| Crystal | Symmetry | Case | Functional | Remark | Energy of substitution [eV] |
|---|---|---|---|---|---|
| rhombohedral silver sulfide bromide (Ag<sub>3</sub>SBr) | R3 | tellurium replacing sulfur, 1 in 7 | r2SCAN | - | 0.1 |
| NaAlI4 | Pnma | K substituting for Na, 1 in 4 | PET-OMat-S (machine-learned potential) | - | -0.6 |
| C15 HfNi2 | Fd-3m | Au substituting for Ni, 1 in 16 | RPBE | doubtful: it includes the strain energy of another functional's geometry | 0.6 |
| cubic CoAl<sub>3</sub> | Pm-3m | silicon replacing aluminum, 1 in 24 | PBEsol | - | 0.4 |
| Ge2SiC | P3m1 | Mn substituting for Si (next to 4 C), 1 in 8 | LDA | doubtful: it includes the strain energy of another functional's geometry | 1.1 |
| monoclinic Pt<sub>3</sub>Zn<sub>3</sub>Al<sub>2</sub> | Pm | tin replacing aluminum (12-fold site), 1 in 8 | r2SCAN | - | 1.9 |
| tetragonal ordered Ru<sub>2</sub>As<sub>0.5</sub>P<sub>0.5</sub> | P4mm | tin replacing arsenic, 1 in 4 | PET-OMAD-S (machine-learned potential) | - | 1.0 |
| rhombohedral PdIn | R-3m | cadmium replacing indium, 1 in 16 | PBEsol | - | 0.1 |
| monoclinic TiSiC<sub>2</sub> | Cm | arsenic replacing carbon (site 3 of 10), 1 in 20 | PBEsol | doubtful: it includes the strain energy of another functional's geometry | 2.1 |
| willemite-II silicon nitride | I-43d | oxygen replacing nitrogen, 1 in 16 | r2SCAN | - | 1.3 |
| arsenic triselenide (As<sub>2</sub>Se<sub>3</sub>) | - | antimony replacing selenium (site 3 of 3) in a sheet, 1 in 18 | PBE | doubtful | 1.1 |
| trigonal In<sub>2</sub>GaP<sub>3</sub> | P3m1 | germanium replacing indium (site 2 of 2), 1 in 8 | r2SCAN | doubtful | 1.4 |
| rhombohedral TiNbRu<sub>4</sub>Al<sub>2</sub> | R-3m | molybdenum replacing niobium, 1 in 4 | PBEsol | - | 0.7 |
| hexagonal ordered W<sub>0.25</sub>Mo<sub>0.75</sub>S<sub>2</sub> | P-6m2 | bromine replacing sulfur (site 4 of 4), 1 in 24 | PBE | doubtful: it includes the strain energy of another functional's geometry | 2.0 |
| tetragonal GaBP<sub>2</sub> | P-4m2 | cadmium replacing gallium, 1 in 8 | MACE-MPA-0 (machine-learned potential) | - | 1.2 |
| rhombohedral GST124 (GeSb<sub>2</sub>Te<sub>4</sub>) | R3m | tin replacing antimony (site 2 of 2), 1 in 8 | WC | doubtful: it includes the strain energy of another functional's geometry | -0.5 |
| vacancy-ordered double perovskite cesium hexachlorotitanate | - | sulfur replacing chlorine, 1 in 24 | PBEsol | - | 2.9 |
| monoclinic Al<sub>4</sub>Hf<sub>2</sub>C<sub>5</sub> | C2/m | tantalum replacing hafnium, 1 in 6 | PBEsol | doubtful: it includes the strain energy of another functional's geometry | 0.7 |
| rhombohedral Hf<sub>4</sub>C<sub>3</sub>N | R-3m | boron replacing carbon (site 2 of 2), 1 in 12 | PBEsol | - | 1.2 |
| trigonal ordered In<sub>0.5</sub>Al<sub>0.5</sub>P<sub>0.5</sub>Sb<sub>0.5</sub> | P3m1 | tin replacing indium, 1 in 9 | PET-MAD-S 1.6 (machine-learned potential) | - | 0.6 |
| Ga4TeSe2S | P3m1 | Hg substituting for Ga (site 2 of 4), 1 in 16 | LDA | doubtful: it includes the strain energy of another functional's geometry | 1.0 |
| Al3PAs2 | I-4m2 | Sn substituting for Al (next to 4 As), 1 in 15 | MACE-MPA-0+D3(BJ) (machine-learned potential) | - | 0.7 |
| trigonal Si<sub>6</sub>CGe<sub>5</sub> | P3m1 | aluminum replacing silicon (site 6 of 6), 1 in 18 | PBEsol | - | 0.5 |
| kesterite Cu<sub>2</sub>ZnGeTe<sub>4</sub> | - | lithium replacing zinc, 1 in 5 | PET-OMAD-S (machine-learned potential) | - | -0.6 |